Calculated properties

| compound | case | theory | remark | energy required to break the bond at T = 0 K [eV] |
|---|---|---|---|---|
| vapor-phase Co(NH<sub>2</sub>) splitting into one cobalt atom and NH<sub>2</sub> | - | CCSD(T)//ωB97X-D3(BJ) | not checked against measurements | 2.96 |
| the gas-phase dissociation WOCl4(NCMe) → WCl4(NCMe) + O | NCMe: acetonitrile | r2SCAN-D4//ωB97X-D3(BJ) | not checked against measurements | 6.03 |
| reaction ZnHF(g) → ZnF(g) + H(g) | - | ωB97M-V//ωB97X-D3(BJ) | not checked against measurements | 3.49 |
| gas-phase dissociation Hf(OMe)4(PH3) → Hf(OMe)4 + PH3 | - | r2SCAN-D4//ωB97X-D3(BJ) | not checked against measurements | 0.12 |
| reaction RuF(CO)<sub>2</sub>(g) → Ru(CO)<sub>2</sub>(g) + F(g) | - | PBE0-D3(BJ)//ωB97X-D3(BJ) | not checked against measurements | 4.78 |
| gas-phase dissociation dmap → (CH3)2NCH2CHO + CH3 | parent molecule: 1-dimethylamino-2-propoxyl radical | r2SCAN-D4//ωB97X-D3(BJ) | not checked against measurements | 0.63 |
| gas-phase dissociation Ru(PhEt)(chd) → Ru(PhEt) + chd | PhEt: ethylbenzene, chd: 1,3-cyclohexadiene | r2SCAN-D4//ωB97X-D3(BJ) | not checked against measurements | 3.75 |
| gas-phase dissociation Ru(CO)4(SMe2) → Ru(CO)3(SMe2) + CO | - | r2SCAN-D4//ωB97X-D3(BJ) | not checked against measurements | 1.36 |
| gas-phase dissociation Zr(CH2tBu)Cl3 → ZrCl3 + CH2tBu | - | ωB97M-V//ωB97X-D3(BJ) | not checked against measurements | 2.90 |
| reaction CuBr<sub>2</sub>(g) → CuBr(g) + Br(g) | - | CCSD(T)//ωB97X-D3(BJ) | not checked against measurements | 1.98 |
| dissociation of gaseous SF into S and F atoms | - | ωB97M-V//ωB97X-D3(BJ) | not checked against measurements | 3.75 |
| gas-phase dissociation CoCl2(py) → CoCl2 + pyridine | py: pyridine | B2GP-PLYP-D3(BJ)//ωB97X-D3(BJ) | not checked against measurements | 1.38 |
| reaction SiF(SH)(g) → Si(SH)(g) + F(g) | - | ωB97M-V//ωB97X-D3(BJ) | not checked against measurements | 6.20 |
| the gas-phase dissociation BMe(OtBu) → BMe + OtBu | - | ωB97M-V//ωB97X-D3(BJ) | not checked against measurements | 4.62 |
| the gas-phase dissociation AlMe2(OAc) → AlMe2 + OAc | - | CCSD(T)//ωB97X-D3(BJ) | not checked against measurements | 6.11 |
| reaction CuClBr(g) → CuBr(g) + Cl(g) | - | PBE0-D3(BJ)//ωB97X-D3(BJ) | not checked against measurements; the double hybrid and the other functionals disagree | 2.75 |
| reaction CF<sub>3</sub>CH<sub>2</sub>OCF<sub>2</sub>CHF<sub>2</sub>(g) → CHF<sub>2</sub>CF<sub>2</sub>OCHCF<sub>3</sub>(g) + H(g) | parent molecule: 1,1,2,2-tetrafluoroethyl 2,2,2-trifluoroethyl ether | B2GP-PLYP-D3(BJ)//ωB97X-D3(BJ) | not checked against measurements | 4.17 |
| reaction SnCl<sub>3</sub>(O<sub>2</sub>CH)(g) → SnCl<sub>2</sub>(O<sub>2</sub>CH)(g) + Cl(g) | - | PBE0-D3(BJ)//ωB97X-D3(BJ) | not checked against measurements | 3.41 |
| gas-phase dissociation Al(iBu) → Al + iBu | - | PBE0-D3(BJ)//ωB97X-D3(BJ) | not checked against measurements | 2.69 |
| the gas-phase dissociation Mo(CO)5(PH3) → Mo(CO)5 + PH3 | - | r2SCAN-D4//ωB97X-D3(BJ) | not checked against measurements | 1.39 |
| gas-phase dissociation ZrCl3(Me-amd) → ZrCl2(Me-amd) + Cl | Me-amd: N,N'-dimethylacetamidinato | PBE0-D3(BJ)//ωB97X-D3(BJ) | not checked against measurements | 4.70 |
| Ru(CO) + NH<sub>3</sub> dissociation channel of the isolated Ru(CO)(NH<sub>3</sub>) molecule | - | CCSD(T)//ωB97X-D3(BJ) | not checked against measurements | 1.27 |
| gas-phase dissociation ZrF4(SMe2) → ZrF4 + Me2S | - | PBE0-D3(BJ)//ωB97X-D3(BJ) | not checked against measurements | 0.71 |
| gas-phase dissociation GeCl(NMe2) → GeCl + NMe2 | - | PBE0-D3(BJ)//ωB97X-D3(BJ) | not checked against measurements | 3.22 |